## BiSc3In2N6 (P3m1)
rev-vdW-DF2 results
heat of formation: -0.85 eV/atom

## SrNbO3 (Imma)
HSE results
remark: doubtful: it includes the strain energy of another functional's geometry
heat of formation: -2.88 eV/atom

## SrAg2Au (R3m)
r²SCAN results
heat of formation: -0.36 eV/atom

## SrPtCu (P-6m2)
GGA-PBEsol results
heat of formation: -0.42 eV/atom

## Hf2TaN2 (R3m)
PET-MAD-S 1.6 (machine-learned potential) results
heat of formation: -1.27 eV/atom

## CaPdRuSi2 (I-4m2)
MACE-MPA-0 (machine-learned potential) results
heat of formation: -0.78 eV/atom

## LaCuAu2 (I4/mmm)
PET-OMat-S (machine-learned potential) results
heat of formation: -0.47 eV/atom

## CuIrS2 (P21/m)
r²SCAN+rVV10 results
heat of formation: -0.41 eV/atom

## RbSnSb (R3m)
PBEsol+D3(BJ) results
heat of formation: -0.34 eV/atom

## CrWPt8Pd2 (Fmmm)
MACE-MPA-0 (machine-learned potential) results
heat of formation: -0.18 eV/atom

## PdCo8 (I4/mmm)
GGA-PBEsol results
heat of formation: 0.05 eV/atom

## Sc3ZrAs2 (P-4m2)
PET-MAD-S 1.6 (machine-learned potential) results
heat of formation: -1.06 eV/atom

## Ta3Pd (Cmmm)
PET-OMAD-S (machine-learned potential) results
heat of formation: -0.15 eV/atom

## ordered Ba0.5Sr0.5AgGe3 (Amm2)
optB88-vdW results
heat of formation: -0.30 eV/atom

## ordered Hg0.5Zn0.5Se0.75Te0.25 (Pm)
r²SCAN results
heat of formation: -0.47 eV/atom

## Sn2PbSi (I-42d)
GGA-PBEsol results
heat of formation: 0.18 eV/atom

## Ca2AlBiO6 (I4/m)
SCAN results
remark: doubtful: it includes the strain energy of another functional's geometry
heat of formation: -2.49 eV/atom

## AgRh4Ti5 (P4/mmm)
PET-OMat-S (machine-learned potential) results
heat of formation: -0.58 eV/atom

## BaBe2P2 (I4/mmm)
GGA-PBEsol results
heat of formation: -0.75 eV/atom

## BaSrAlGe (Amm2)
GGA-PBEsol results
heat of formation: -0.44 eV/atom

## Rb2GeSeTe (P21/m)
SCAN+rVV10 results
remark: doubtful: it includes the strain energy of another functional's geometry
heat of formation: -0.83 eV/atom

## Nb6RhPt (Pm-3)
LDA results
heat of formation: -0.35 eV/atom

## ordered RbTa0.75Nb0.25O3 (Im-3m)
vdW-DF2 results
heat of formation: -2.93 eV/atom

## ordered NaSe0.75S0.25 (P3m1)
MACE-MPA-0 (machine-learned potential) results
heat of formation: -0.83 eV/atom